First-principles data

formula & system & functional & Hirshfeld charge on Mo [e] & lowest net charge of one carbonyl ligand from Hirshfeld population analysis [e] & highest net charge on an individual carbonyl ligand from Hirshfeld population analysis [e] & q$_{Hirshfeld}$(C5H5N) [e] & Hirshfeld spin density on Mo & lowest Hirshfeld spin population among the carbonyl ligands \\
\hline
gaseous Mo(CO)4(py)⁺ & doublet, cation of: tetracarbonyl(pyridine)molybdenum & ωB97X-D3(BJ) & 0.44 & 0.03 & 0.06 & 0.37 & 0.70 & 0.01 \\